Simulation summary

## molybdenum (Mo) (Im-3m), ordered alloy with chromium at a site fraction x = 1/16 on the molybdenum sublattice, uncharged Mo15Cr ordered cell, symmetry Pm-3m
DFT-PBEsol results
average lattice constant a (per host unit cell): 3.115 Å

## gaseous BCl2(NH3), name: amminedichloroboron
binary-encounter-Bethe (BEB) theory on G0W0 levels//ωB97X-D3(BJ) results
remark: not checked against measurements
electron ionization (EI) cross-section peak energy: 66 eV

## a shorted capacitor of polar (Pca21) Hf0.5Zr0.5O2 (001) between N-ended TiN(111) electrodes, 8 cation planes thick, ordered alloy, rock-salt TiN strained to fit the film, abrupt single-domain model, polarization counted from cubic fluorite, with 1 O removed for each outermost cation at its top interface, polarized toward the top interface
r²SCAN+rVV10 results
remark: not checked against measurements; an electrode reconstructed; an electrode reconstructed in the reference capacitor
shift in the top-electrode electron injection barrier, referenced to the stoichiometric interface: -3.70 eV

## 2H-MoSe2 (P63/mmc) with Si on 2.08% of the Se sites (6.7×10²⁰ cm⁻³), bulk layered crystal, periodic array of neutral dopants, at the undoped r2SCAN+rVV10 lattice, no spin-orbit coupling
r²SCAN on r²SCAN+rVV10 geometries results
remark: not checked against measurements
change in energy on doping of the lowest level arising from the conduction band edge splitting: -0.049 eV
spectral weight of the lowest level of the split conduction band edge: 35 %
shift with doping of the next-to-lowest level of the split conduction band minimum (CBM): 0.038 eV
spectral weight of the second-lowest level of the split conduction band edge: 50 %

## HfZrO4 (Pc), W on Hf's site next to a vacancy of Hf, polar orthorhombic phase, Hf and Zr in alternate (001) planes, charge -1, spin 1/2, about C1 symmetry, nucleus: Zr with 7 O at 2.01 to 2.28 Å, 2.15 Å from the atom with the most spin
r²SCAN on HSE06 geometries results
remark: this charge is never the stable one; the isotropic part is numerically unsure by about 3 MHz; the isotropic part lacks core polarization; in a test radical the isotropic part was over 25% off the all-electron value
isotropic component of the ⁹¹Zr hyperfine tensor: 10.8 MHz

## Eu-substituted m-phase HfO2 (P21/c) with a Eu cation fraction of 6.25% and a compensating O-vacancy fraction of 1.56%, 0 GPa, Hf30Eu2O63 quasirandom supercell, single configuration
HSE06 on r²SCAN+rVV10 geometries results
remark: not checked against measurements; 4f levels left out
HOMO energy relative to the polar Pca2_1 phase, anion-aligned: 0.05 eV
CBO with respect to the polar Pca21 phase, aligned at the anions: 0.60 eV

## amorphous Ta2O5 surface at a coverage of 4.7 OH per nm², Si atom (in Cl3Si; bonded to 3 Cl, and to O of the surface) of reacted SiCl4 (split into Cl3Si (on O) and Cl (with no bond to the surface)), surface concentration Γ = 0.79 nm⁻²
r²SCAN ΔSCF on r²SCAN+rVV10 geometries results
remark: its lab check passed, but had no case like this; one small patch, and a learned potential made the glass; the surface is metastable, as it has a lower form; other products may be lower
binding energy Eb of the silicon 2p3/2 level with respect to the vacuum level of the surface without adsorbates (calibrated to one measured line): 107.56 eV

## the reaction NH3* → NH2* + H* on Ru/Si-terminated CsCl-type RuSi(110) precovered with 6.2 N per nm², 0.97 nm² cell
harmonic transition-state theory on optB88-vdW//rev-vdW-DF2 results
remark: the same calculation in rev-vdW-DF2 missed its lab check on clean surfaces' barriers; the surface itself rearranges
log10(kf/s⁻¹) at 200 °C: 1.1
log10(kf/s⁻¹) at 300 °C: 3.2
log10(kf/s⁻¹) at 400 °C: 4.7

## alpha-gallium nitride, interstitial molybdenum atom, charge +3, spin 3/2, about Cs symmetry, nucleus: Ga with 4 N at 1.94 to 1.96 Å, 3.89 Å from the atom with the most spin
PBEsol on HSE06 geometries results
remark: the isotropic part lacks core polarization
gallium-69 contact hyperfine constant: 19.2 MHz
axial hyperfine coupling constant b of ⁶⁹Ga (with A∥ = a + 2b): 1.74 MHz

## amorphous ternary oxide containing indium and gallium in a mole ratio of 2 to 1, In atom (neighbours O at 2.13, 2.14, 2.17, 2.20, 2.24 and 2.62 Å; nearest metal Ga at 3.01 Å; 4.86 Å from the defect) at an O vacancy holding one H (charge 0; as H on metal; the missing O was bonded to 2 In and 2 Ga; nearest metals Ga at 1.9 Å, Ga at 2.1 Å, In at 2.2 Å, In at 2.6 Å and Ga at 3.4 Å)
DFT-r2SCAN results
remark: a learned potential made the glass; the structure isn't a minimum in HSE06; it may ionize in a larger cell; this form is never the stable one in HSE06
Ns↑ − Ns↓ in the atom's PAW sphere: 0.006 electrons
atomic p spin population (PAW sphere): 0.002 electrons
l = 2 spin population in the atom's PAW augmentation sphere: 0.000 electrons

## TiSi2 (Cmcm), dissolved Ta, rich limits set by the pure elements or spontaneous vacancies, ignoring other compounds
optB86b-vdW on r²SCAN geometries results
remark: not checked against measurements
Q_int (equilibrium, Ti-rich, from the most stable site): 6.14 eV
Q_int (equilibrium, Si-rich, from the most stable site): 7.45 eV

## Co interstitial in a-GeO2, charge q = +2, EF − E_VBM = Eg/2, mean of the per-cell minimum-energy sites
DFT-r2SCAN results
remark: not checked against measurements; a learned potential made the glass
dissolution energy relative to bulk Co: 0.18 eV
solution energy relative to a free cobalt atom: -4.45 eV

## Co/Si-terminated CoSi(100) with one Co atom 0.1 Å below the surface replaced by Ir
RPBE on rescaled rev-vdW-DF2 geometries results
remark: the same calculation in rev-vdW-DF2 missed its lab check on pure metals; the clean slab may be magnetic
Ir_Co defect formation energy (μ_Ir from solid Ir, μ_Co from ferromagnetic bulk Co): -0.43 eV

## interstitially incorporated O close to where an amorphous HfO2 film meets a single layer of MoS2, 0.1 Å into the monolayer MoS2 from interface 2, bonded to 3 Hf at charge +2, bonded to 3 Hf at charge -2
HSE06+D3(BJ) results
remark: one site in one model; one charge is only metastable; includes a wider rearrangement of the stack; the defect moves or rebonds away from this site; its depth differs with its charge; this method missed its lab check
defect level (0/-1) above the valence band edge of monolayer MoS2: 2.77 eV
(0/-1) charge transition level relative to the monolayer MoS2 CBM, measured downward: -0.65 eV
thermodynamic charge-state transition energy (0/-1) measured from the valence band top of amorphous HfO2: 3.67 eV
E_CBM(a-HfO2) − ε(0/-1): 1.88 eV

## gaseous IrO2H2, name: dihydridodioxoiridium
binary-encounter-Bethe (BEB) theory on G0W0 levels//ωB97X-D3(BJ) results
remark: not checked against measurements
rate coefficient for ionization by electron impact (Maxwell–Boltzmann distribution, k_BT_e = 2 eV): 1.4e-16 m³/s
rate coefficient for ionization by electron impact (Maxwell–Boltzmann distribution, k_BT_e = 3 eV): 1.3e-15 m³/s
rate coefficient for ionization by electron impact (Maxwell–Boltzmann distribution, k_BT_e = 5 eV): 9.8e-15 m³/s
rate coefficient for ionization by electron impact (Maxwell–Boltzmann distribution, k_BT_e = 10 eV): 5.6e-14 m³/s

## the aqueous oxidation of the Si-Si bond of Si(SiH3)(OH)2-SiH3 (a cluster model of silicon) by Cl2, 3 further explicit waters, etchant at 1 mol/L, one-step oxidation
r²SCAN-D4/SMD//B3LYP-D4 results
remark: this method missed its lab check
complexation free energy at 25 °C (reactant complex minus separated reactants): 14.3 kJ/mol
TS free energy vs. isolated reactants (2 new Si-Cl bonds, Si-Si and Cl-Cl cleaved) at 25 °C: 36.6 kJ/mol
G_rel of the product complex (25 °C, reference: infinitely separated reactants): -401.1 kJ/mol

## W_5/hydroxylated α-Al2O3(0001) with 15.3 μ-OH per nm², most stable configuration found, no reaction with the surface
rev-vdW-DF2 results
remark: the same calculation in r2SCAN+rVV10 missed its lab check; the intact adatom is only metastable; rests on an intact structure that is metastable against reacting with the surface
−E_form per atom of the adsorbed cluster, relative to isolated adatoms (positive = stable): 3.99 eV

## pristine NiAl(110), ordered monolayer of the carboxylic acid C13H23F3O2 (R-COOH → RCOO* + ½ H2, R = 12,12,12-trifluorododecyl), packing density 4.33 molecules/nm², 1 per supercell
rev-vdW-DF2 results
remark: this kind of calculation missed its lab check
coating thickness t (highest atom of the surface before coating to highest atom of the monolayer, H ignored): 15.8 Å

## hexagonal lanthanum oxide, zinc-for-lanthanum substitution, charge 0, spin 1/2, about Cs symmetry, nucleus: O with 5 La at 2.70 to 2.80 Å and 3 O at 2.97 to 3.11 Å, with the most spin
DFT-HSE06 results
remark: a lower, rearranged state exists
PAW-sphere p spin population of the atom: 0.694 electrons

## low-cristobalite SiO2(101) (single-silanol coverage: 4.9 nm⁻²), band of the O-H stretch of weakly hydrogen-bonded OH bonded to Si (2 modes per cell) at the reacting site before the step O-HfCl3* + N2H4 → O-HfCl2(NHNH2)* + HCl (earlier: HfCl4 binds at O-H and loses Cl as HCl), simulation cell of 1.6 nm²
DFT-PBEsol results
remark: such values missed their lab check in r2SCAN+rVV10
harmonic band position averaged over modes with intensities as weights: 3598 cm^-1

## reactant complex of the gas-phase reaction Hf(CH3O)3Cp + SiH(OSiH3)3 → HfH(CH3O)2Cp + Si(OCH3)(OSiH3)3, singlet; second reactant: a molecular model of a hydride; surface modeled: silica
ωB97M-V//ωB97X-D3(BJ) results
remark: not checked against measurements
enthalpy relative to the separated reactants at 298 K: -66.7 kJ/mol

## the gas-phase dissociative ionization e⁻ + Pd(NH2)(acac) → Pd(NH2) + acac⁺ (rearranged) + 2 e⁻, acac: acetylacetonato
PBE0-D3(BJ)//ωB97X-D3(BJ) results
remark: not checked against measurements
0 K thermochemical limit for the reaction: 11.25 eV

## bond cleavage in SiCl2N(CH3)2* yielding N(CH3)2* and SiCl2* on the Sc/Si-terminated (010) facet of ScSi (axes chosen so that c < a < b)
harmonic transition-state theory on rev-vdW-DF2 results
remark: this method missed its lab check on barriers; further bonds break past the saddle
log10(kf/s⁻¹) at 200 °C: 4.3
log10(kf/s⁻¹) at 300 °C: 5.8
log10(kf/s⁻¹) at 400 °C: 6.9
log10 of the backward rate constant in site⁻¹ s⁻¹ at 300 °C and unit coverages: 3.1

## wurtzite AlN alloyed with Li and Ti at 2.08% and 4.17% of the cation sites, respectively, cell relaxed to zero stress, single Al45Ti2LiN48 SQS, all units switched together via the layered hexagonal phase
DFT-PBEsol results
remark: not checked against measurements
energy barrier for polarization reversal: 146.8 meV per formula unit
relative energy of the reversed state (initial state = 0, dopants not redistributed): -1.0 meV per formula unit
Ps = ΔP/2 along the c axis: 131.6 μC/cm²

## a 6-atom Au cluster on bare CoSi2(111), ending in a Si-Co-Si trilayer, lowest form found, unreacted with the surface
r²SCAN+rVV10 results
remark: this method missed its lab check; a larger cell may hold a lower, longer shape
adatom detachment energy (one atom, final state an isolated adatom): -0.35 eV

## gaseous AuO, name: gold monoxide
binary-encounter-Bethe (BEB) theory on G0W0 levels//ωB97X-D3(BJ) results
remark: not checked against measurements
σ_ion (total, electron impact, 70 eV): 8.20 Å²
σ_ion (total, electron impact, 100 eV): 8.18 Å²
σ_ion (total, electron impact, 200 eV): 6.85 Å²
σ_ion (total, electron impact, 500 eV): 4.23 Å²
σ_ion (total, electron impact, 1000 eV): 2.62 Å²

## monoclinic hafnium oxide (P2_1/c), interstitial silver atom, charge +2, spin 1/2, about Ci symmetry, nucleus: Hf with 7 O at 2.02 to 2.31 Å, 3.31 Å from the atom with the most spin, mean of 2 alike
r²SCAN on HSE06 geometries results
net unpaired spin inside the atomic Voronoi polyhedron: -0.001 electrons

## amorphous-phase MgSiO3, one He atom, at one cell's bottleneck, in a ring of 3 Mg, 1 Si and 4 O atoms, centred 2.02 Å from the nearest atom of the undisturbed glass, closest contact He to O 2.15 Å, at the transition state
r²SCAN+rVV10 results
remark: a learned potential made the glass
maximum guest harmonic frequency in the frozen-host approximation: 640 cm^-1
2nd highest harmonic normal-mode frequency of the gas species with the glass network fixed: 440 cm^-1

## O_i near the o-Hf0.5Zr0.5O2(100)/a-SiO2 interface, 0.4 Å into the orthorhombic Hf0.5Zr0.5O2 from interface 1, bonded to 1 Hf + 2 O at charge +2, bonded to 1 Hf + 1 Si + 1 Zr at charge -2
HISS results
remark: one site in one model; the defect moves or rebonds away from this site; its depth differs with its charge; the same calculation in HSE06 missed its lab check
ε(+1/0) − E_VBM (orthorhombic Hf0.5Zr0.5O2): 1.98 eV

## Sb at the Cu Σ3 (111)[1-10] symmetric tilt GB (fcc), area per solute atom of 0.66 nm²
RPBE results
remark: the same calculation in r2SCAN missed its lab check
energy change on moving the solute from a substitutional site in bulk Cu to the most stable segregation site: 0.01 eV

## amorphous In-Ga-Zn oxide (In:Ga:Zn = 2:1:3), O atom (bonded to 3 Zn; to 1 In and 3 Zn without the defect; 1.48 Å from the defect) at an O vacancy holding two H (charge +2; as one H on metal and a hydroxyl; the missing O was bonded to 3 In and 1 Zn; nearest metals In at 2.0 Å, Zn at 2.3 Å, In at 2.4 Å, In at 2.8 Å and Zn at 2.8 Å)
HSE06 on r²SCAN geometries results
remark: such values missed their lab check; a learned potential made the glass; the sign means little, as η is near 1
¹⁷O quadrupolar coupling constant C_Q: 3.12 MHz

## interstitial metal atom, Ta, in a-SiN:H with hydrogen concentration of 20 at.%, charge q = +1, EF − E_VBM = Eg/2, mean of the per-cell minimum-energy sites
PBEsol on r²SCAN geometries results
remark: not checked against measurements; the glass is a bond-switching model; the glass settled further in some cells
dissolution energy relative to bulk Ta: 1.78 eV
solution energy relative to a free tantalum atom: -7.15 eV